DFT results

Calculations on CaMg2Zn9 (R-3m) with r²SCAN yield a Drude plasma energy ħΩ_p of 5.13 eV, a Fermi velocity vF (rms) of 7.78 ×10⁵ m/s, a resistivity–mean free path product (ρλ) of 15.8 ×10⁻¹⁶ Ω m², a minimum unscreened plasma frequency of 5.05 eV, a maximum Drude plasma frequency of 5.29 eV and a resistivity × MFP along the best axis of 15.7 ×10⁻¹⁶ Ω m².
Calculations on Rb3YNp2Se6 (C2/m) with r²SCAN+rVV10 yield a conduction-band density-of-states effective mass of 0.84 m_e, a Nc at 300 K of 1.9e+19 cm⁻³, a gap to the next-higher conduction band in the same spin channel of 0.24 eV, an opposite-spin CB edge relative to the overall CB minimum of 0.31 eV, a hole mass of 1.4 m_e and a density of states effective mass of holes of 1.1 m_e.
Calculations on BaCuMnS3 (Cmcm) with r²SCAN yield a magnetic moment per atom of 0.67 μB per atom.
Calculations on EuFe2Si2 (I4/mmm) with r²SCAN yield an optical absorption per unit volume of a small spherical particle in water between 400 and 700 nm of 17 μm²/μm³ and an optical absorption per unit volume of a small spherical particle in water between 700 and 1350 nm of 5.9 μm²/μm³.
Calculations on Ti2GaSi (P21/m) with r²SCAN yield a mean net atomic charge of Ti from Bader analysis of 1.26 e, a mean net atomic charge of Ga from Bader analysis of -1.05 e and a mean net atomic charge of Si from Bader analysis of -1.48 e.
Calculations on Ac3Pa2N5S2 (I4/mmm) with r²SCAN yield an in-plane electron effective mass m*ab of 0.42 m_e and an effective mass of electrons along the crystallographic c axis of 0.57 m_e.
Calculations on Li5NbO5 (C2/m) with r²SCAN shifted to the HSE06 gap yield a n (E ∥ b, λ = 589 nm) of 1.91, a principal refractive index at 589 nm (22° from a) of 1.93 and a refractive index at 589 nm at 41° to the c axis of 1.96.
With r²SCAN+U+rVV10, we obtain for LiMnI3 (C2/m) an electron effective mass along b of 1.2 m_e and an effective mass of electrons at an angle of 10° to the normal of the (100) plane of 40 m_e.